Calculated properties

Task: estimate the DFT (r2SCAN) result for an O atom (bonded to 2 In and 2 Ga; 2.87 Å from the defect) at an O vacancy holding one H (charge -1; as H on metal; the missing O was bonded to 2 Ga and 1 Zn; nearest metals Zn at 1.6 Å, Ga at 1.8 Å, Ga at 1.9 Å, Zn at 3.2 Å and In at 3.3 Å) in InGaZnO4 in the amorphous state (remark: not checked against measurements; a learned potential made the glass; it may ionize in a larger cell; metals trap two of the electrons, and in HSE06 such forms are almost never as stable as charge +1; without the cell's charged background, about 0.2 eV higher per unit of positive charge; with the core hole its sign may differ).
Answer: O 1s XPS binding energy shift (initial-state approximation) referenced to the mean of all O sites in the defect-free film 0.59 eV and ΔEB(O 1s, initial state) with respect to the same site in the defect-free cell 0.06 eV